Crystal; Space group; Case; Functional; Magnetic moment per atom [μ_B/atom]
CoPtFeMn; P4mm, #99; -; TPSS; 2.2
BiVBr6; -; sheet; HSE06 hybrid DFT; 0.2
BiFeSbTe4; -; 2D sheet; GGA-PBE; 0.6
ScBiMn2O6; R3; +3.6% uniaxial strain along [0001], other dimensions held; DFT-LDA; 0.8
CrSe2 (chromium diselenide); -; 2D sheet, uniaxial strain of +2% in the sheet plane, transverse to the shortest primitive vector; r2SCAN meta-GGA; 0.8
PdPtFe2; P4/mmm, #123; -3% biaxial (100) strain at constant perpendicular cell length; optB86b-vdW; 1.6
Ni8PdFe2Mn; P4mm, #99; uniaxial strain ∥ [001]: +0.75%; GGA-PBE; 1.2
CrVO4 (chromium vanadate); I4_1md, #109; -; revTPSS; 0.5
CuCo5; P-6m2, #187; -; DFT-LDA; 1.3
VAlO2Se2; Cmmm, #65; lattice fixed to that of AlTaO2Se2; PW91; 0.2
CrGaP; P-62m, #189; under uniaxial strain of +1.6% in the [1-100] direction, other dimensions fixed; GGA-PBE; 0.3
AlFeY2O6; Fm-3m, #225; at 20 GPa; r2SCAN+rVV10; 0.1